DFT results

SevenNet-0 (machine-learned potential) gives ordered Ba$_{2}$SbAs$_{0.5}$P$_{0.5}$Sn (space group Pm) ((1+1) SL) a compression modulus of 25 GPa.
EAM (force field) gives Fe$_{2}$Co$_{2}$Ni$_{3}$Pd$_{3}$ (space group Pc) ((2+2) SL) a compression modulus of 154 GPa.